{"formula": "rhombohedral AsCaHZn", "sg": "R-3m", "case": "neutral calcium self-interstitial, 56 atoms/cell", "xc": "WC", "largest spin moment on one atom [μB]": 0.000}
{"formula": "tetragonal Cl4CrCs2I2In", "sg": "I4/mmm", "xc": "DFT (LDA)", "largest spin moment on one atom [μB]": 3.236}
{"formula": "rhombohedral Mn3PtS8", "sg": "R-3m", "xc": "DFT-HSE06", "largest spin moment on one atom [μB]": 3.454}
{"formula": "monoclinic NiO4W", "sg": "P21/c", "case": "(001) facet, 10.0 Å slab", "xc": "PBEsol+U", "largest spin moment on one atom [μB]": 1.728}
{"formula": "K2TiFeO6", "sg": "P4mm", "case": "neutral Fe vacancy, 40-atom cell", "xc": "DFT-r2SCAN", "largest spin moment on one atom [μB]": 2.442}
{"formula": "CdMn2Br6", "sg": "C2/m", "case": "sheet, 1 layer", "xc": "r2SCAN+rVV10", "largest spin moment on one atom [μB]": 4.520}
{"formula": "monoclinic F6FeY", "sg": "C2/m", "case": "ultrathin sheet, 1 ML", "xc": "DFT-r2SCAN", "largest spin moment on one atom [μB]": 4.181}
{"formula": "TiMnO4", "sg": "P2/c", "xc": "PBEsol+U", "remark": "not the ground state", "largest spin moment on one atom [μB]": 2.999}
{"formula": "TiVO4", "sg": "C2/m", "xc": "AM05", "largest spin moment on one atom [μB]": 0.880}
{"formula": "betaII-Li2MnO4Si", "xc": "DFT-r2SCAN", "largest spin moment on one atom [μB]": 4.226}
{"formula": "La2FeAlO6", "sg": "I4/m", "xc": "DFT-r2SCAN", "remark": "not the ground state", "largest spin moment on one atom [μB]": 4.037}
{"formula": "tetragonal CoRuY2", "sg": "P4/mmm", "case": "rhodium incorporated on the cobalt sublattice, 1 out of 8", "xc": "DFT-r2SCAN", "remark": "doubtful: two programs disagree under PBEsol", "largest spin moment on one atom [μB]": 1.452}
{"formula": "BiBrSe", "case": "neutral antisite bismuth on the bromine sublattice in a sheet, 36 atoms/cell", "xc": "DFT-PBEsol", "remark": "doubtful: differences from other cells or methods may come from unequal k-meshes, smearings or other settings", "largest spin moment on one atom [μB]": 0.828}
{"formula": "rhombohedral CsHSe", "sg": "R3m", "case": "antimony incorporated on the selenium sublattice, 1 out of 16", "xc": "mBEEF", "remark": "doubtful: the result may have an error that comes from the set-up or the analysis", "largest spin moment on one atom [μB]": 0.327}
{"formula": "rhombohedral EuFO", "sg": "R-3m", "case": "(0001) facet, 6.4 Å slab", "xc": "DFT-r2SCAN", "largest spin moment on one atom [μB]": 5.913}
{"formula": "tetragonal LaO2TeY", "sg": "I4mm", "case": "antimony incorporated on the tellurium sublattice, 1 out of 5", "xc": "DFT (LDA)", "remark": "doubtful: differences from other cells or methods may come from unequal k-meshes, smearings or other settings", "largest spin moment on one atom [μB]": 0.000}